First-principles data

Cu₂CdSiS₂Se₂(110) surface [Fmm2, No. 42], d_slab = 11.1 Å | BEEF-vdW | electron affinity 5.14 eV